Calculated properties

| formula | system | method | remark | co-adsorption energy of the two reactant molecules (negative if bound) [eV] | energy of reaction for the most favourable site examined, with reactants and products at infinite separation [eV] |
|---|---|---|---|---|---|
| amorphous SiO2 with 4.1 Si-CH3 per nm² | etch step (*O)3Si(CH3) + HF(g) + NH3(g) → (*O)2SiF(CH3) + *OH + NH3(g) (HF breaking the Si-O back bond, with NH3 as the proton's relay), at the Si that starts bonded to O at 1.62, O at 1.64, O at 1.67 and C at 1.85 Å, whose 1.62 Å bond breaks, 1.45 nm² cell | rev-vdW-DF2//r²SCAN+rVV10 | not checked against measurements; one patch of a glass that a learned potential made; one site of one small amorphous model | -1.08 | -2.04 |